Computed values

formula  space group  functional  formation energy per atom [eV atom⁻¹]  measured
molybdenum sesquioxide  P21/m  r2SCAN  -1.74  -
RbB2F7  P1  r2SCAN  -3.14  -
cubic double perovskite Ba2ZnUO6  -  r2SCAN  -3.02  -
Lu2VO5  C2/m  r2SCAN+U  -3.44  -
W5AuBi  P4mm  r2SCAN  0.05  -
ZnTaN2  Immm  r2SCAN  -0.69  -
YCr2Fe2Al8  Fmmm  r2SCAN  -0.32  -
Li2PO3F  R-3  r2SCAN  -2.63  -
CuF2·2H2O  Pna21  r2SCAN  -1.30  CuF2(H2O)2 (C2/m): formation enthalpy = -1148 kJ/mol, or -1.322 eV/atom (298 K)
CaHf5Pd  I4/mmm  r2SCAN  -0.17  -
LiAt  F-43m  r2SCAN+rVV10  -1.14  -
Cu3HgMnSbO6  C2  r2SCANh  -1.06  -